Simulation summary

We ran DFT-r2SCAN on PdIn (P2_13) and found that its net magnetic moment is 0.0 μB per atom. When Sc3PbN (Pm-3m) is calculated with DFT-PBE, the net magnetic moment is 0.0 μB per atom. We ran DFT-r2SCAN on Y2O3 (Pbcn) and found that its net magnetic moment is 0.0 μB per atom. We ran r2SCAN+rVV10 on Mn2CrF6 (P-1) and found that its net magnetic moment is 0.0 μB per atom.